We ran HSE06 hybrid DFT on La1 Na1 O2 in R-3m and found that its theoretical band gap is 3.28 eV.

When C1 Ge1 Zr2 in R3m is calculated with DFT (PBEsol), the theoretical band gap is 0.00 eV.